{"compound": "gas-phase dissociative electron attachment e⁻ + HfMeF3 → HfF3 + CH3⁻", "method": "PBE0-D3(BJ)//ωB97X-D3(BJ)", "remark": "not checked against measurements", "thermodynamic threshold (T = 0 K) [eV]": 3.44}
{"compound": "bare AlN(10-10)", "system": "C atom (bonded to 3 H and C) of intact adsorbed EtOH, coverage 1.08 per nm²", "method": "HSE06 ΔSCF on r²SCAN+rVV10 geometries", "remark": "its lab check passed, but had no case like this; at best metastable, as a reacted form is lower", "C 1s core ionization energy (relative to the vacuum level of the surface with no adsorbate, calibrated using one experimental peak) [eV]": 290.69}
{"compound": "gas-phase reaction Hf(CH3O)3Cp + SiH(NH2)3 → HfH(CH3O)2Cp + Si(NH2)3(OCH3)", "system": "second reactant: a molecular model of a hydride on nitride; surface modeled: silicon nitride", "method": "transition-state theory with Eckart tunneling on ωB97M-V//ωB97X-D3(BJ)", "remark": "not checked against measurements; another of the model's groups binds in the highest saddle, which may lie too low; overstated, as the saddle lies below the reactants", "log10 of the per-collision reaction probability at 100 °C in the high-pressure limit": -7.8, "log10 of the per-collision reaction probability at 200 °C in the high-pressure limit": -7.9, "log10 of the per-collision reaction probability at 300 °C in the high-pressure limit": -7.9, "log10 of the per-collision reaction probability at 400 °C in the high-pressure limit": -7.9}
{"compound": "SiO₂ (amorphous, dried, strained and exposed Si, free OH: 1.4/nm²)", "system": "surface O atom (bonded to Si, and to Ta of the adsorbate; 0.9 Å below the adsorbate-free surface's top heavy atom) beside intact adsorbed TaCl5, adsorbed at an areal density of 0.69/nm²", "method": "HSE06 ΔSCF on r²SCAN+rVV10 geometries", "remark": "its lab check passed, but had no case like this; one small patch, and a learned potential made the glass; the surface is metastable, as it has a lower form; at best metastable, as a reacted form is lower; a bond of the surface opens", "O 1s core ionization energy (relative to the vacuum level of the surface with no adsorbate, calibrated using one experimental peak) [eV]": 535.98, "O 1s binding energy shift relative to the substrate peak [eV]": -2.18}
{"compound": "WC", "space_group": "P6̄m2, #187", "system": "Mg in solid solution, chemical potentials bounded by the elemental phases or spontaneous vacancy formation, competing compounds not considered", "method": "PBEsol on r²SCAN geometries", "remark": "the same calculation in r2SCAN missed its lab check; may not be converged with the cell's size; this route is in doubt", "equilibrium Ea for W-vacancy-assisted diffusion from the ground-state site, W-rich [eV]": 9.54, "activation energy for W-vacancy-mediated diffusion at equilibrium under C-rich conditions, referenced to the most stable site [eV]": 9.05}
{"compound": "stack of La-doped HfO2/SiO2 on Si(001)", "system": "interface 2, the first interface of SiO2 with HfO2", "method": "TASK", "remark": "one small model of the interface; the same calculation in HSE06 missed its lab check", "valence band maximum of amorphous SiO₂ relative to that of amorphous HfO₂ [eV]": -1.37, "conduction band offset, EC(a-HfO₂) − EC(a-SiO₂) [eV]": -1.81}
{"compound": "an intermediate of the gas-phase ligand exchange Rh(CH2CHCH2)(CO)2 + BH3 → RhH(CO)2 + BH2CH2CHCH2", "system": "singlet, with both the old and the new bonds", "method": "ωB97X-D3(BJ)", "r_Rh–C (bond cleaved in the reaction) [Å]": 2.32, "Rh-C MBO (bond broken on reaction)": 0.78, "r_B–H (bond cleaved in the reaction) [Å]": 1.34, "B-H MBO (bond broken on reaction)": 0.55, "d(Rh–H) for the bond formed by the reaction [Å]": 1.79, "Mayer bond order of the Rh–H bond formed in the reaction": 0.38}
{"compound": "amorphous InGaZnO₄ quenched at 3 K/ps", "system": "Ga atom (bonded to 4 O; 2.80 Å from the defect) at interstitial H (charge -1; as H on metal; nearest metals Zn at 1.6 Å, Zn at 1.8 Å, Ga at 2.8 Å, Ga at 3.0 Å and In at 3.1 Å)", "method": "DFT-r2SCAN", "remark": "not checked against measurements; a learned potential made the glass; usually not the lowest form at this charge; without the cell's charged background, about 0.2 eV higher per unit of positive charge; with the core hole its sign may differ", "initial-state Ga 1s core-level shift (CLS) from the mean Ga binding energy in the defect-free film [eV]": 0.26, "initial-state chemical shift of the Ga 1s XPS binding energy from the same atom's defect-free value [eV]": -0.01}
{"compound": "body-centered cubic Mo", "system": "substitutional Zn atom", "method": "RPBE", "remark": "the same calculation in PBEsol missed its lab check", "principal value of the isotropic elastic dipole tensor, P (positive = expansive) [eV]": -2.0}
{"compound": "zinc-blende ZnSe", "space_group": "F-43m", "system": "O on Se's site, with the pure elements as reservoirs", "method": "DFT-HSE06", "remark": "not checked against measurements", "energy of defect formation with the Fermi level at the gap centre [eV]": -0.39, "thermodynamically stable charge state at EF = E_VBM + Eg/2 [e]": 0.00, "E_form at the VBM (q = 0) [eV]": -0.39}
{"compound": "one hydrogen atom introduced into the amorphous Ti₆₀Ni₄₀ structure", "system": "avg. over cells, w/o ZPE", "method": "RPBE on rescaled r²SCAN geometries", "remark": "the same calculation in r2SCAN missed its lab check on diffusion barriers; for H in metallic glasses such barriers are mostly above the measured ones; a learned potential made the glass", "Ea for permeation from H₂(g) per atom [eV]": 0.03, "Ea,diff [eV]": 0.61}
{"compound": "4H-SiC", "system": "Be-on-C substitution, 1×10²⁰ cm⁻³ defects of charge -2 on quasi-cubic C sites of the 4H lattice, mean over crystal directions, ignoring scattering by free carriers", "method": "HSE06 (partly with r²SCAN force constants) + T-matrix and Boltzmann transport", "remark": "the same calculation in r2SCAN missed its lab check on dopants that give free carriers; the change in the bonds probably reaches beyond the atoms calculated", "lattice thermal conductivity κL at 300 K in the mass-only approximation for defect scattering [W/(m K)]": 469}
{"compound": "amorphous SiOCN containing 11 atomic percent hydrogen (modeled as Si₄₀O₄₀N₁₈C₁₀H₁₄)", "system": "one Ar atom, at one cell's bottleneck, in a ring of 9 Si, 2 C, 4 N and 3 O atoms, centred 1.92 Å from the nearest atom of the undisturbed glass, closest contact Ar to H 2.41 Å, at the transition state", "method": "r²SCAN+rVV10", "remark": "the glass is a bond-switching model", "ω_harm of the guest (highest mode, fixed host) [cm⁻¹]": 240, "2nd highest harmonic eigenfrequency of the guest with the glass immobilised [cm⁻¹]": 160}
{"compound": "gas-phase reaction Al(N(CH3)2)2I → AlH(N(CH3)2)I + CH3NCH2", "method": "ωB97M-V//PBE0-D3(BJ)", "remark": "this method missed its lab check on main-group barriers", "enthalpy of activation at 298 K for a single step [kJ mol⁻¹]": 174.0}
{"compound": "reaction Co(iPr-amd)* + H* → Co* + HiPr-amd* on Co(0001)", "system": "HiPr-amd: N,N'-diisopropylacetamidine, iPr-amd: N,N'-diisopropylacetamidinate", "method": "rev-vdW-DF2", "remark": "this method puts whole depositions too far uphill", "surface reaction energy ΔE, each adsorbate in its own cell [eV]": 0.46}
{"compound": "CH3CH2CH2 adsorbed on N-terminated ε-TaN(10-11)", "method": "r²SCAN+rVV10//rev-vdW-DF2", "remark": "the same calculation in rev-vdW-DF2 missed its lab check", "energy of formation from CH₄(g) and H₂(g) [eV]": 0.67}
{"compound": "bixbyite In₂O₃", "system": "H interstitial defect paired with interstitial O, charge -1, atom: O with 1 H at 0.97 Å, 3 In at 2.19 to 2.20 Å and 3 O at 2.43 to 2.44 Å, part of the defect", "method": "r²SCAN ΔSCF", "remark": "such values missed their lab check", "change in oxygen 1s binding energy from its perfect-crystal value [eV]": 0.61, "initial-state term of ΔEB(O 1s) (defective minus perfect crystal) [eV]": -0.29, "final-state contribution to the O 1s core-level shift relative to the perfect crystal [eV]": 0.90}
{"compound": "non-crystalline In-Ga oxide of metal composition In:Ga = 1:5", "system": "O atom (bonded to 3 Ga; 2.63 Å from the defect) at interstitial H (charge +1; as a hydroxyl; nearest metals Ga at 2.4 Å, Ga at 2.6 Å, In at 2.7 Å, Ga at 2.9 Å and Ga at 3.6 Å)", "method": "LAK on r²SCAN geometries", "remark": "such values missed their lab check; a learned potential made the glass", "¹⁷O quadrupole coupling constant (C_Q) [MHz]": 4.00}
{"compound": "gas-phase EI fragmentation pathway LuH₃ + e⁻ → LuH₂ + H⁺ + 2e⁻", "method": "CCSD(T)//ωB97X-D3(BJ)", "remark": "not checked against measurements", "thermodynamic threshold (T = 0 K) [eV]": 16.69}
{"compound": "wurtzite AlN with 33.3% Sc on the cation sublattice", "system": "(0001) film, εxx = εyy = -1%, single SQS cell (Al₃₂Sc₁₆N₄₈)", "method": "HSE06 on r²SCAN+rVV10 geometries", "remark": "this method missed its lab check", "calculated bandgap (counting any defect levels) [eV]": 4.79}
{"compound": "amorphous In-Ga-Zn-O (In:Ga:Zn = 1:1:4)", "system": "Zn atom (bonded to 4 O; 3.63 Å from the defect) at an O vacancy holding one H (charge -1; as H on metal; the missing O was bonded to 4 Zn; nearest metals Zn at 1.9 Å, Zn at 2.1 Å, Zn at 2.1 Å, Zn at 2.8 Å and Zn at 3.0 Å)", "method": "HSE06 on r²SCAN geometries", "remark": "such values missed their lab check; a learned potential made the glass; it may ionize in a larger cell; metals trap two of the electrons, and in HSE06 such forms are almost never as stable as charge +1", "⁶⁷Zn NQCC (C_Q) [MHz]": 10.0}
{"compound": "removal of CO from gaseous RuH(CO)₃ to leave RuH(CO)₂", "method": "PBE0-D3(BJ)//ωB97X-D3(BJ)", "remark": "not checked against measurements", "0 K bond dissociation energy [eV]": 1.72}
{"compound": "amorphous In-Ga-Zn-O (In:Ga:Zn = 4:2:3)", "system": "O atom (bonded to 3 In and 1 Zn; 2.55 Å from the defect) at an O vacancy holding two H (charge 0; as two H on metals; the missing O was bonded to 2 In and 2 Ga; nearest metals Ga at 1.7 Å, Ga at 2.2 Å, In at 2.4 Å, In at 2.4 Å and Zn at 3.6 Å)", "method": "DFT-r2SCAN", "remark": "such values missed their lab check; a learned potential made the glass", "¹⁷O quadrupole coupling constant (C_Q) [MHz]": 2.58, "electric field gradient asymmetry parameter": 0.80}
{"compound": "first transition state in the aqueous cleavage of the Si-C bond of Si(OH)2F-CH2SiH3 (a cluster model of SiC or SiCO) by F⁻", "system": "3 further explicit waters, etchant at 1 mol/L, associative path; at this point: Si-F forms", "method": "B3LYP-D4/C-PCM", "interatomic distance r(Si-C) for the bond to the departing group [Å]": 1.855, "imag. freq. (abs. value) [cm⁻¹]": 154, "Si-F distance (forming bond) [Å]": 2.333, "∠(incoming group···central atom–leaving group) [°]": 84}